Simulation summary

NdRuSi in No. 129 was studied in r2SCAN, where its bulk modulus B0 equals 85 GPa. Within r2SCAN, AgBaYTe₃ in No. 63 is found to have a density ρ of 6.05 g/cc, a decomposition energy (negative if stable) of -26 meV atom⁻¹ and an E_coh of 4.13 eV/atom.